Within r2SCAN+rVV10, BiSbS3 (space group Pnma, #62) is found to have a ρ of 5.72 g/cm3, an energy above the convex hull of competing phases of 2 meV per atom and an atomization energy per atom of 3.30 eV/atom.
zirconium pentatelluride (space group Cmcm, #63) was studied in r2SCAN+rVV10, where its γ (most stable face and termination) equals 0.14 J/m² and its work function of the most stable termination of the lowest-energy surface equals 4.43 eV.
Ti4NiAg (space group P4/mmm, #123) was studied in r²SCAN, where its heat of formation equals -0.16 eV/atom.
Y6WO12 (space group R-3, #148) was studied in r2SCAN+rVV10, where its heat of formation equals -3.68 eV/atom. In experiments on it, the formation enthalpy is -6694 kJ/mol.
Ba3SiI2 (space group Fddd, #70) was studied in r2SCAN+rVV10, where its incompressibility equals 22 GPa.
Within r2SCAN+rVV10, LaGdN2 (space group R-3m, #166) is found to have a heat of formation of -1.70 eV/atom.
The (001) surface plane of Mg2ZrCu (space group P4/nmm, #129) was studied in r²SCAN, where its surface energy per unit area equals 0.85 J/m².
Within r2SCAN+rVV10, a neutral vacancy on the rhodium sublattice in Cr2Rh3 (space group Cmcm, #63) (Rh-rich conditions) is found to have a formation energy E_f of 2.23 eV.
Within r2SCAN, against HSE06's band edges, a vanadium dopant on a titanium site in zinc titanium nitride (space group Pna21, #33) is found to have a donor ionization energy of 1.03 eV, a defect acceptor level above the valence band edge of 2.90 eV and a depth of the defect's deepest level from the nearer band edge of 1.03 eV.
The (0001) surface plane of CaCu2Si (space group P63/mmc, #194) was studied in r²SCAN, where its r²SCAN adsorption energy E_ads of molecularly adsorbed H2O equals -0.76 eV.
Within r²SCAN, Ti7W(CO3)16 (space group P-1, #2) is found to have a magnetization M of 0.00 Bohr magnetons per atom.
Within r²SCAN, the (10-10) surface plane of Rb2In4O7 (space group P-31m, #162) is found to have a surface energy per unit area of 0.88 J/m².
Within r²SCAN, Nb5InC2 (space group Immm, #71) is found to have a magnetization M of 0.00 Bohr magnetons per atom.
Ti3ZnO (space group Pm-3m, #221) was studied in r²SCAN, where its cell volume per atom equals 13.7 Å^3/atom.
Within r2SCANh, rock-salt lutetium bismuthide is found to have a heat of formation of -0.98 eV/atom.
The (012) surface plane of Sr2GaSnN (space group P21/m, #11) was studied in r²SCAN, where its E_vac − EF equals 3.19 eV.